DFT results

## wurtzite GaN (P63mc), Mg on Ga's site next to interstitial F, charge -1, spin 1/2, about Cs symmetry, nucleus: Ga with 4 N at 1.95 to 1.96 Å, 1.95 Å from the atom with the most spin, mean of 2 alike
DD-PBE0 on HSE06 geometries results
remark: the isotropic part lacks core polarization
⁶⁹Ga isotropic hyperfine coupling: -71.3 MHz
anisotropic part (A∥ − a<sub>iso</sub>)/2 of the ⁶⁹Ga hyperfine interaction: -1.69 MHz

## zinc-blende GaP, antisite Ga on the P sublattice (Ga<sub>P</sub>), charge -1, spin 1/2, about Cs symmetry, nucleus: Ga with 1 Ga at 2.35 Å and 3 P at 2.37 to 2.38 Å, 2.35 Å from the atom with the most spin
r2SCAN on HSE06 geometries results
remark: the isotropic part lacks core polarization; in a test radical the isotropic part was over 25% off the all-electron value
⁶⁹Ga isotropic hyperfine coupling: -42.9 MHz
anisotropic part (A∥ − a<sub>iso</sub>)/2 of the ⁶⁹Ga hyperfine interaction: -0.90 MHz

## zinc-blende GaAs, interstitial Ti (Ti<sub>i</sub>), charge +2, spin 1, about C3v symmetry, nucleus: Ga with 4 As at 2.36 to 2.53 Å and 1 Ti at 2.71 Å, 2.71 Å from the atom with the most spin
DD-PBE0 on HSE06 geometries results
remark: the isotropic part lacks core polarization
⁶⁹Ga isotropic hyperfine coupling: -12.8 MHz
anisotropic part (A∥ − a<sub>iso</sub>)/2 of the ⁶⁹Ga hyperfine interaction: 0.04 MHz

## beta-Ga<sub>2</sub>O<sub>3</sub>, Mn substitutional on Ga (Mn<sub>Ga</sub>), charge -1, spin 5/2, on the Ga site with 6 O at a mean 2.00 Å, about Cs symmetry, nucleus: Ga with 4 O at 1.84 Å, 3.49 Å from the atom with the most spin, mean of 2 alike
r2SCAN on HSE06 geometries results
remark: the isotropic part lacks core polarization; in a test radical the isotropic part was over 25% off the all-electron value
⁶⁹Ga isotropic hyperfine coupling: 4.92 MHz
anisotropic part (A∥ − a<sub>iso</sub>)/2 of the ⁶⁹Ga hyperfine interaction: 0.36 MHz